Computed values

r2SCAN+rVV10 predicts that a full inhibitor layer of 1-hexene (bound by BuCHCH2 → C6H11* + ½ H2) on clean TiN(100) (1.78 nm² periodic slab, molecular surface concentration 3.4 nm⁻²) (remark: its electronic state is in doubt; the full layer is unfavourable at 200 °C and 100 Pa; this layer may not form) has a largest opening diameter after removal of the most weakly bound molecule of 1.9 Å, a van der Waals footprint of the molecules as a fraction of the surface area of 0.97, a maximum pinhole diameter of 0.5 Å and an average height of each molecule's highest atom above the surface of 6.2 Å.
rev-vdW-DF2//r2SCAN+rVV10 gives the reaction O-[C3H9Si]* + GaMe3 → O-GaMe2* + [C3H9Si]Me (GaMe3 = trimethylgallium) at a full inhibitor layer of (dimethylamino)trimethylsilane (bound by SiMe3(NMe2) + H* → SiC3H9* + C2H7N; 2.5 per nm²), less one molecule per cell, on amorphous HfO₂ with 6.7 OH per 100 Å² of surface (slab cell with a surface area of 1.19 nm²) (remark: not checked against measurements; one patch of a glass that a learned potential made) a ΔE‡ relative to the separated reactants of 1.40 eV, an activation barrier relative to the adsorbed state of 2.23 eV, a ΔE_r for forming the adsorbed products from the non-interacting reactants of -0.16 eV and an overall reaction energy, separated reactants to separated products of 0.24 eV.
r2SCAN+rVV10 gives (cyclopentadienyl)tris(dimethylamido)hafnium adsorbed on a full inhibitor layer of octylphosphonic acid (bound by OctPO3H2 + OH* → PC8H18O3* + H2O; 4.1 per nm²), less one molecule per cell, on amorphous SiO₂ with 4.1 OH per 100 Å² of surface (slab cell with a surface area of 1.45 nm²) (remark: one patch of a glass that a learned potential made; the reference layer relaxed to a lower form; the slab has a lower form) a nearest-neighbour distance from the molecule's Hf to inhibitor H of 3.08 Å, a vertical distance of the precursor's Hf above the undisturbed layer's highest heavy atom of 1.4 Å and a net Bader charge on the adsorbed molecule of 0.02 e.
transition-state theory on optB88-vdW//r2SCAN+rVV10 gives the reaction [C4H9S]* + Hf(NEtMe)4 → NEtMe* + [C4H9S]Hf(NEtMe)3 (Hf(NEtMe)4 = tetrakis(ethylmethylamido)hafnium) at a full inhibitor layer of butanethiol (bound by BuSH → C4H9S* + ½ H2; 6.1 per nm²), less one molecule per cell, on bare W(110) slab (lateral cell area 1.48 nm², under 10 Pa of gas) (remark: not checked against measurements; from a constrained structure, not a true saddle; the final products' energy is unknown; the reference layer relaxed to a lower form; with estimated vibrations) a log₁₀ of the net reaction rate per surface site (s⁻¹) at 150 °C, side reactions ignored of -91.0, a log₁₀ of the net reaction rate per surface site (s⁻¹) at 250 °C, side reactions ignored of -75.0 and a log₁₀ of the net reaction rate per surface site (s⁻¹) at 350 °C, side reactions ignored of -64.1.